Simulation summary

With Boltzmann equation in r2SCAN+rVV10, we obtain for Ag$_{2}$BeSe$_{4}$Sn [I$\bar{4}$] (temperature: 100, grain: 2) a κ$_{l}$,avg (100 K, phonon BTE, r2SCAN) of 2.71 W/mK, a minimum over directions of the lattice thermal conductivity κ$_{l}$ at 100 K from r2SCAN Boltzmann transport of 2.28 W/mK, a lattice thermal conductivity anisotropy ratio κ$_{max}$/κ$_{min}$ at 100 K (BTE, r2SCAN) of 1.28, a mean fractional phonon linewidth at T = 100 K from r²SCAN Boltzmann transport calculations of 1.30 %, a fraction of the phonon thermal conductivity carried by interband tunneling at 100 K (r2SCAN BTE) of 2.00 % and an orientationally averaged lattice thermal conductivity κ$_{lat}$ for 2 nm grains at 100 K from the Boltzmann transport equation with r2SCAN of 0.270 W/mK.
With Boltzmann equation in r2SCAN+rVV10, we obtain for chalcopyrite As$_{2}$SiZn (temperature: 100) a κ$_{l}$,avg (100 K, phonon BTE, r2SCAN) of 94.78 W/mK, a minimum over directions of the lattice thermal conductivity κ$_{l}$ at 100 K from r2SCAN Boltzmann transport of 92.14 W/mK, a lattice thermal conductivity anisotropy ratio κ$_{max}$/κ$_{min}$ at 100 K (BTE, r2SCAN) of 1.04 and a mean fractional phonon linewidth at T = 100 K from r²SCAN Boltzmann transport calculations of 0.11 %.